DFT results

formula, space group, system, functional, remark, result
gas-phase reaction SiMe2(OMe)2 + H2O → SiMe2(OH)(OMe) + MeOH, -, -, r²SCAN-D4//PBE0-D3(BJ), not checked against measurements, reaction enthalpy at 298 K 3.5 kJ mol⁻¹
reaction Mo((CH3)3CN)2(N(CH3)2)* → Mo((CH3)3CN)(N(CH3)2)* + (CH3)3CN* on Mo/N-terminated β-Mo2N(001), -, -, r²SCAN+rVV10//rev-vdW-DF2, this method puts whole depositions too far uphill; the program warned about an electronic state, "surface reaction energy ΔE, each adsorbate in its own cell 0.09 eV"
MgO, -, "lithium diffusing interstitially, path: the lowest for long-range travel, charge +1", DFT-PBEsol, not checked against measurements, "lowest principal component of the activation elastic dipole tensor, transition state minus the orientation average of the ground state (positive if the crystal expands) -6.8 eV; intermediate principal value of the saddle-point elastic dipole tensor relative to the orientation-averaged ground state (positive = expansive) 6.5 eV; largest principal value of the saddle-point elastic dipole tensor relative to the orientationally averaged ground-state dipole tensor (positive for lattice expansion) 11.5 eV"
"defective WZ AlN ([V_cation] = 2.08% of cation sites, [V_N] = 2.08% of N sites, mutually compensating)", -, unstrained single-domain Al₄₇N₄₇ supercell, r²SCAN+rVV10, -, "piezoelectric stress constant e33 1.57 C/m²; piezoelectric stress constant e31 -0.62 C/m²; piezoelectric stress constant e15 -0.30 C/m²; clamped-film piezoelectric coefficient e31,f -1.10 C/m²"
sublimation Zn2(C10H24N3O)2(Me)2(s) → Zn2(C10H24N3O)2(Me)2(g) (C10H24N3O has SMILES CN(C)CC([O-])(CN(C)C)CN(C)C), -, "molecular crystal, sp. gr. P21/c, Z(primitive) = 2", r²SCAN-D4//rev-vdW-DF2, the same calculation in rev-vdW-DF2 missed its lab check on differences between like compounds, electronic sublimation energy (no vibrational corrections) 150.0 kJ mol⁻¹; enthalpy of sublimation at 298 K 147.2 kJ mol⁻¹; D4 vdW part of the vibrationless sublimation energy 102.0 kJ mol⁻¹
"loss of one H atom from adsorbed CH₂CCHCCH to the Al/Ni-terminated NiAl(110) surface, leaving CH₂CCHCC* and H*", -, -, harmonic transition-state theory on r²SCAN+rVV10//rev-vdW-DF2, the same calculation in rev-vdW-DF2 missed its lab check on barriers, log10 of the forward rate constant in s⁻¹ at 200 °C 4.1; log10 of the forward rate constant in s⁻¹ at 300 °C 5.7; log10 of the forward rate constant in s⁻¹ at 400 °C 6.9; log10 of the reverse reaction rate per site in s⁻¹ at unit coverages and 300 °C 5.8; log10 of the reaction probability per incident gas molecule at 300 °C 0.0
reaction MoO2(acac)2* + O* → MoO2(acac)* + CH3C(O)2CHC(CH3)O* on Mo(321), -, acac: acetylacetonate, harmonic transition-state theory on rev-vdW-DF2, "this method missed its lab check on barriers; the barrier may be far too high, as the path may not begin at the reactant's lowest pose; only an estimate, as no saddle converged", "log10 of the site-normalized forward rate constant in s⁻¹ at unit coverages, 200 °C -11.3; log10 of the site-normalized forward rate constant in s⁻¹ at unit coverages, 300 °C -7.2; log10 of the site-normalized forward rate constant in s⁻¹ at unit coverages, 400 °C -4.3; log10 of the reverse reaction rate per site in s⁻¹ at unit coverages and 300 °C -14.3"
diamond cubic Si, Fd-3m, "C on Si's site next to In on Si's site, in its lowest form at each charge", DFT-HSE06, -, "minimum principal component of the elastic dipole tensor, charge state -1, Fermi level at the valence band maximum (positive for expansion) -8.8 eV; middle eigenvalue of the elastic dipole tensor, charge state -1, EF at the valence band maximum (positive for lattice expansion) -8.8 eV; highest elastic dipole principal value for the defect with charge -1, Fermi level at the top of the valence band (expansion positive) -6.1 eV"
interstitial S inside the layer in free-standing monolayer 2H-WS2, -, -, rev-vdW-DF2, the same atoms are lower as another defect; not checked against measurements, E_form of the neutral defect relative to bulk α-S 6.48 eV; formation energy of the neutral defect under W-rich conditions 7.72 eV; formation energy of the neutral defect under S-rich conditions 6.48 eV
hydrogen-free silicon oxycarbide glass with 9 atomic percent carbon (simulated as Si₄₂C₁₀O₆₄), -, "one CH4 molecule, at the minimum-energy site of one simulation cell, centre 3.34 Å from the closest atom of the guest-free glass, closest contact H···O = 2.77 Å", r²SCAN+rVV10, not checked against measurements; the glass is a bond-switching model, "E_sol (vs. free gas, < 0 if bound) -0.33 eV; solution-energy zero-point correction ΔE_ZPE 0.03 eV"
4H-SiC, "P6₃mc, hexagonal", Pdᵢ defect, G₀W₀@r²SCAN + r²SCAN relaxation energies, a lower state may be missing; less sure for a partly filled d or f shell; the host's gap may be too narrow; not converged with the cell's size; not checked against measurements, charge-state transition level (+2/+1) referenced to the VBM 0.38 eV; charge-state transition level (+1/0) referenced to the VBM 1.10 eV
amorphous HfO2 with 6.7 OH per nm², -, "full inhibitor layer of trimethoxy(propyl)silane (bound by Si(nPr)(OMe)3 + H* → SiC5H13O2* + CH4O), 1.19 nm² cell, 2.5 molecules per nm²", r²SCAN+rVV10, this method missed its lab check on layers' densities and losses; one patch of a glass that a learned potential made, total reaction energy of the layer divided by its number of molecules -0.87 eV; reaction energy of putting back the most weakly held molecule -0.51 eV
quartz (SiO₂), "P3₂21, trigonal", "Ir(Si) defect, total magnetization (μB): 2 for q = +1, 3 for q = 0, metastable minimum for q = +1", DFT-HSE06, "such barriers missed their lab check, and real ones can be far lower", "Marcus-theory energy barrier to hole capture, initial charge 0 0.06 eV"
the gas-phase abstraction Pt(MeCp)(CH3)3 + H → Pt(MeCp)(CH2)(CH3)2 + H2, -, -, PBE0-D3(BJ)//ωB97X-D3(BJ), the same calculation in ωB97M-V missed its lab check on transition metals' reaction enthalpies, enthalpy of reaction at 298 K -13.1 kJ mol⁻¹
amorphous InGaZnO4, -, "O atom (of a hydroxyl; neighbours Zn at 2.08 Å (which has 4 O), In at 2.22 Å (6 O), Zn at 2.26 Å (5 O); H at 0.969 Å; 0.97 Å from the defect) at interstitial H (charge -1; as a hydroxyl; nearest metals Zn at 2.4 Å, Zn at 2.5 Å, In at 2.6 Å, Zn at 3.0 Å and Ga at 3.4 Å)", HSE06 on r²SCAN geometries, "such values missed their lab check; a learned potential made the glass; metals trap two of the electrons, and in HSE06 such forms are almost never as stable as charge +1", oxygen-17 quadrupolar coupling C_Q -6.60 MHz; quadrupolar asymmetry parameter ηQ 0.57
Ag, "Fm3̄m, cubic", "one fluorine atom captured by a single vacancy, equilibrated vacancies, P_HF = P_H₂ = 1 bar, provided no compound phase forms", RPBE on rescaled r²SCAN geometries, "not checked against measurements; it has a very soft mode at the vacancy, so its vibrations are rough", log10 of the fluorine solubility (atoms per host atom) at 100 °C -19.1; log10 of the fluorine solubility (atoms per host atom) at 400 °C -11.4; log10 of the fluorine solubility (atoms per host atom) at 800 °C -7.7
gas-phase dissociative ionization e⁻ + Al(OiPr) → Al⁺ + OiPr + 2 e⁻, -, -, B2GP-PLYP-D3(BJ)//ωB97X-D3(BJ), not checked against measurements, thermochemical reaction threshold ΔE(0 K) 11.02 eV
"clean NiSi(010) (Pnma setting, b the shortest axis)", -, "surface Ni atom (bonded to 4 Si, and to C of the adsorbate; level with the adsorbate-free surface's top heavy atom) beside reacted acetic acid (split into C2H3O (on Ni and Si) and OH (on Si)), areal coverage of 0.89 per square nanometer", r²SCAN+rVV10, "the thin slab distorts; the surface is metastable, as it has a lower form; other products may be lower", smallest bond length d(Ni–Si) 2.24 Å; longest Ni–Si bond length 2.29 Å; length of the Ni-C bond to the adsorbed species 2.21 Å
monoclinic P21/c HfO₂ with 18.8% cation-site La doping and 4.69% of O sites vacant for charge compensation, -, "0 GPa, Hf₂₆La₆O₆₁ quasirandom supercell, single configuration", r²SCAN+rVV10, -, theoretical density 9.227 g cm⁻³; ω_eff of the polar phonons 305 cm^-1
I + Ir system (two neutral atoms in free space), -, "zero of energy at infinitely separated atoms, lowest electronic state obtained", scalar-relativistic PBE0, "not checked against measurements; lacks spin-orbit coupling, which matters here", interatomic potential at 1.2 Å 135.0 eV; interatomic potential at 1.3 Å 86.51 eV; interatomic potential at 1.4 Å 54.50 eV; interatomic potential at 1.5 Å 33.79 eV; interatomic potential at 1.6 Å 20.31 eV; interatomic potential at 1.8 Å 5.872 eV
YRh₂Ge₂, "I4/mmm, tetragonal", crystal structure from r2SCAN, DFT-HSE06, -, areal ballistic conductance for transport normal to the (001) plane 0.546 ×10¹⁵ S/m²; areal ballistic conductance for transport normal to the (100) plane 0.361 ×10¹⁵ S/m²; areal ballistic conductance for transport normal to the (110) plane 0.351 ×10¹⁵ S/m²; areal ballistic conductance for transport normal to the (101) plane 0.393 ×10¹⁵ S/m²; areal ballistic conductance for transport normal to the (111) plane 0.376 ×10¹⁵ S/m²
reaction Al(N(CH3)2)I2* → AlI2* + N(CH3)2* on Al-terminated θ-CuAl2(001), -, -, harmonic transition-state theory on rev-vdW-DF2, this method missed its lab check on barriers, log10 of the forward rate constant in s⁻¹ at 200 °C 4.4; log10 of the forward rate constant in s⁻¹ at 300 °C 6.0; log10 of the forward rate constant in s⁻¹ at 400 °C 7.1; log10 of the reverse reaction rate per site in s⁻¹ at unit coverages and 300 °C 7.3; log10 of the reaction probability per incident gas molecule at 300 °C 0.0
"amorphous multicomponent oxide with In, Ga and Zn cations in a mole ratio of 2:2:1", -, "O atom (bonded to 2 In and 1 Ga; 2.69 Å from the defect) at interstitial H (charge -1; as a hydroxyl; nearest metals Zn at 2.5 Å, Ga at 2.5 Å, In at 2.7 Å, Ga at 2.8 Å and Ga at 2.8 Å)", DFT-r2SCAN, "such values missed their lab check; a learned potential made the glass; metals trap two of the electrons, and in HSE06 such forms are almost never as stable as charge +1", oxygen-17 quadrupolar coupling C_Q 5.66 MHz; quadrupolar asymmetry parameter ηQ 0.21
bare Co(0001) surface, -, "Si atom (in SiH; bonded to H, and to 3 Co of the surface) of reacted SiH2I2 (split into SiH (on Co), H (on Co) and 2 × I (on Co)), areal coverage of 1.19 per square nanometer", PBEsol ΔSCF on r²SCAN+rVV10 geometries, not checked against measurements; other products may be lower, "Si 2p3/2 CLS (reference: Si bonded to 2 H and 2 I in SiH₂I₂ gas, adsorbate-free surface WF added) -3.72 eV"
Σ5 (210)[001] symmetric tilt grain boundary in rock-salt ZrN, -, -, DFT-r2SCAN, not checked against measurements, grain boundary energy 1.931 J/m2; excess volume per unit interface area 1.07 Å
RuCpEt(CO)2 adsorbed on bare Ru(0001), -, "molecular adsorbate, areal density 0.99 nm⁻²", rev-vdW-DF2, "at best metastable, as a reacted form is lower in r2SCAN+rVV10", shortest C(adsorbate)-Ru(surface) bond length 2.07 Å
gas-phase ion-pair formation e⁻ + Si(OH)(OMe)3 → Si(OH)(OMe)2⁺ + OCH3⁻ + e⁻, -, -, r²SCAN-D4//ωB97X-D3(BJ), not checked against measurements, thermochemical reaction threshold ΔE(0 K) 9.97 eV
amorphous In-Ga-Zn oxide (In:Ga:Zn = 3:1:1), -, "Zn atom (neighbours O at 1.93, 1.96, 2.02 and 2.12 Å; nearest metal Zn at 3.10 Å; 2.3 Å from the defect) at an O vacancy (charge +2; the missing O was bonded to 2 In and 2 Zn; nearest metals In at 2.0 Å, Zn at 2.3 Å, Zn at 2.3 Å, In at 3.0 Å and Zn at 3.4 Å)", LAK on r²SCAN geometries, such values missed their lab check; a learned potential made the glass; includes a lasting rearrangement of the glass, C_Q(⁶⁷Zn) -22.3 MHz; quadrupolar asymmetry parameter ηQ 0.62
Pca2₁ Hf₀.₅Zr₀.₅O₂, -, "(111) film, +2% biaxial strain, one Hf₁₆Zr₁₆O₆₄ SQS", DFT (LDA), not checked against measurements, a-axis lattice parameter 5.243 Å; b-axis length 5.038 Å; lattice parameter c 5.046 Å
gaseous SiOCl(OH), -, name: chloro(hydroxo)oxosilicon, binary-encounter-Bethe (BEB) theory on Hartree-Fock orbitals with an ωB97M-V threshold, not checked against measurements, "rate coefficient for ionization by electron impact (Maxwell–Boltzmann distribution, k_BT_e = 2 eV) 1.1e-16 m³/s; rate coefficient for ionization by electron impact (Maxwell–Boltzmann distribution, k_BT_e = 3 eV) 1.1e-15 m³/s; rate coefficient for ionization by electron impact (Maxwell–Boltzmann distribution, k_BT_e = 5 eV) 8.5e-15 m³/s; rate coefficient for ionization by electron impact (Maxwell–Boltzmann distribution, k_BT_e = 10 eV) 5.1e-14 m³/s"
the first transition state in the aqueous cleavage of the Si-O bond of SiH(OH)2-OSiH3 (a cluster model of hydrogen silsesquioxane) by water, -, "3 further explicit waters, in pure water, associative path; at this point: Si-O forms and 2 H transfers", B3LYP-D4/C-PCM, -, d(Si–O) for the bond to the leaving group 1.757 Å; imag. freq. (abs. value) 690 cm^-1; internuclear distance of the nascent Si–O bond 1.823 Å; angle between the forming bond and the leaving-group bond 178 deg
the gas-phase ligand exchange SiHCl3 + BCl3 → SiCl4 + BHCl2, -, -, transition-state theory with Eckart tunneling on CCSD(T)//ωB97X-D3(BJ), not checked against measurements, log₁₀ of the second-order rate constant (cm³ molecule⁻¹ s⁻¹) in the infinite-pressure limit at 100 °C -32.2; log₁₀ of the second-order rate constant (cm³ molecule⁻¹ s⁻¹) in the infinite-pressure limit at 200 °C -28.5; log₁₀ of the second-order rate constant (cm³ molecule⁻¹ s⁻¹) in the infinite-pressure limit at 300 °C -26.0; log₁₀ of the second-order rate constant (cm³ molecule⁻¹ s⁻¹) in the infinite-pressure limit at 400 °C -24.3